YHf [C2/m]
functional: SCAN
remark: doubtful: it includes the strain energy of another functional's geometry
mixing enthalpy (reference states: Y and Hf, both in space group P63/mmc): 174.0 meV per atom